DFT results

PtMg₂O₄ (Cmmm, #65), temperature: 300 by Boltzmann equation in PET-OMAD, on a structure that the potential relaxed and DFT didn't => MLIP-BTE fraction of phonon thermal conductivity arising from intermode tunneling at 300 K 1 %, MLIP-BTE ratio of four-phonon to total scattering for heat-conducting modes at T = 300 K 6 %, Λ50 at 300 K (phonon BTE, MLIP) 44.0 nm
SnBa₂S₃F₂ (Pnma, #62) by r²SCAN => calculated energy band gap 2.78 eV; vs measured: SnBa2S3F2 (orthorhombic): band gap 3.21 eV (powder)